DFT results

According to r2SCAN shifted to the HSE06 gap, Ta2CdSr3O9 [#5] has a refractive index in the long-wavelength limit of 2.00, a high-frequency dielectric constant of 3.98, a n at 589 nm of 2.03, a static electronic birefringence of 0.020, a birefringence at 589 nm of 0.020 and a ν_d of 36.
At the HSE level, Cu3HoPb2Sr2O8 [#14] (remark: 4f moments left out) shows a highest Cu on-site moment magnitude within atom-centered spheres of 0.68 μB.
At the r2SCAN+rVV10 level, C28H26Mn2N4O10 [#2] shows an onset of opposite-spin states below the top of the valence band of 1.88 eV and a CBM offset between the two spin channels of 0.13 eV.
At the r²SCAN level, bixbyite dysprosium(III) oxide shows an energy separation between the two highest valence bands of 0.00 eV.